CaMgPuN3 (P21/m); r²SCAN; density of states at the Fermi level with spin-orbit coupling: 0.17 per eV per atom
LiRh (P-6m2); r²SCAN; N(EF): 0.54 per eV per atom
Ti4FeSb2 (I4/mcm); r²SCAN; net spin moment: 0.00 μB per atom
KEu4S5 (C2/m); r2SCAN+rVV10; calculated full band gap of the gapped spin channel: 2.78 eV
Rb3Bi2Cl6F3 (P-3m1); r2SCAN+rVV10; effective mass of holes in the a–b plane: 2.7 mₑ; mh* (∥ c): 0.70 mₑ
La2PdAu3Si4 (P-4m2); r²SCAN; Pd quadrupolar coupling constant CQ (absolute value): 56.0 MHz; highest ν_NQR(Pd): 16.8 MHz
ordered Cs0.5Li0.5Br (P4/nmm); r2SCAN+rVV10; CBM effective mass: 0.37 mₑ
Ti3Pt4 (R-3); r²SCAN; interband ε2 at 3 eV: 18; interband ε2 at 5 eV: 11
Ag2CuAlO4 (P2/m); r2SCAN shifted to the HSE06 gap; calculated onset–gap separation (E_onset − E_gap): 0.57 eV; direct absorption edge (α = 10 μm⁻¹): 2.06 eV; α at 589 nm (direct transitions only): 13 per μm; ideal solar conversion efficiency of a 0.5 micron thick PV cell without phonon-assisted absorption: 15.4 %
UO2At (Cmcm); r2SCAN+rVV10; distance to the convex hull: 55 meV atom⁻¹; ρ: 8.42 g/cm3; formation energy per atom including spin-orbit coupling: -2.743 eV/atom
CaRh2Zn9 (I41/amd); r²SCAN; unscreened Drude ħω_p: 3.74 eV; lowest of the three principal unscreened plasma energies: 3.63 eV; lowest plasmon frequency: 12.67 eV; −ε′/ε″ (633 nm): 0.54; solar absorptance at zero transmittance: 31 %; visible light transmission (VLT) through a 10 nm film: 25 %
Ra3MnTa2O9 (P-3m1); r2SCAN + spin-orbit coupling; magnetocrystalline anisotropy K: 0.0021 MJ/m³; MCA energy: 0.0029 meV per magnetic atom